Task: estimate the DFT (r2SCAN) result for LaNb₂Ga₄ (I4/mmm, #139).
Answer: elastic constant (C11) 201 GPa, elastic constant (C12) 85.4 GPa, elastic constant (C13) 67.8 GPa, elastic constant (C33) 200 GPa, elastic constant (C44) 35.4 GPa and elastic constant (C66) 102 GPa

Task: estimate the DFT (r2SCAN) result for ScMgB₄ (Immm, #71).
Answer: field gradient Vzz (Sc) 1.38 ×10²¹ V/m², field gradient's asymmetry (Sc) 0.18, quadrupole coupling size (Sc) 7.36 MHz, highest NQR line (Sc) 1.57 MHz, field gradient Vzz (Mg) -0.77 ×10²¹ V/m² and field gradient's asymmetry (Mg) 0.24

Q: What does DFT (r2SCAN) give for TiVMn (Amm2, #38)?
A: The resistivity times mean free path along worst axis is 28.1 ×10⁻¹⁶ Ω m² and the spin polarisation of current is -1 %.

Task: estimate the DFT (r2SCAN) result for MgFeP (P4/nmm, #129).
Answer: interband ε2 (3 eV) 12 and interband ε2 (5 eV) 13